Computed values

According to GGA-PBEsol, tetragonal LaRhGa6 (space group P4/mmm) has a volume of 18 Å³/atom.
According to AM05, cubic ZrAuCuIn (space group F-43m) (in the ZrIrCuIn lattice) has a density of states within about 0.2 eV of the Fermi level of 0.348 states/eV per atom and a mean Fermi velocity of 6.581 10⁵ m/s.